* m-ZrO₂, Mn_Zr, charge +1, spin 2, about C1 symmetry, nucleus: O with 1 Mn at 2.05 Å and 2 Zr at 2.36 to 2.37 Å, 2.05 Å from the atom with the most spin: r2SCAN on HSE06 geometries (remark: in a test radical the isotropic part was over 25% off the all-electron value) isotropic ¹⁷O hyperfine constant A_iso -23.9 MHz, ¹⁷O anisotropic hfi parameter (A∥ − a)/2 -28.9 MHz